We ran WC on SnPb3Se2Te2 (Fmm2) and found that its mixing enthalpy with respect to Pmm2 Pb2SeTe and Pmm2 Sn2SeTe is 3.922 meV atom⁻¹. When Sn3PbSe2Te2 (Fmm2, orthorhombic) is calculated with r2SCAN, the mixing enthalpy with respect to Pmm2 Pb2SeTe and Pmm2 Sn2SeTe is 4.150 meV atom⁻¹.